Calculated properties

At the PBE level, Sn3Si2CGe4 (space group Imm2) (remark: doubtful: it includes the strain energy of another functional's geometry) shows a formation energy of 0.23 eV per atom.

According to PBE+D3(BJ), InGa₂As₃ (space group No. 36) (remark: doubtful: it includes the strain energy of another functional's geometry) has a formation energy of -0.24 eV per atom.

At the PBE level, GaAlO₃ (space group No. 148) (remark: doubtful: it includes the strain energy of another functional's geometry) shows a formation energy of -2.38 eV per atom.

At the PBEsol level, WP (space group I41md) shows a formation energy of -0.45 eV per atom.

At the SevenNet-l3i5+D3(BJ) (machine-learned potential) level, thortveitite-type In2Ge2O7 (space group C2/m) shows a formation energy of -1.69 eV per atom.

According to r2SCAN, Mg₂ZnAl₂Si₃N₈ (space group No. 6) (remark: doubtful: it includes the strain energy of another functional's geometry) has a formation energy of -1.24 eV per atom.

According to SevenNet-0 (machine-learned potential), CoNiB (space group No. 69) has a formation energy of -0.29 eV per atom.

According to PBE+D3(BJ), a sheet of Li2Mo6P3Cl3 (space group Pm) (1 layer) has a formation energy of -0.31 eV per atom.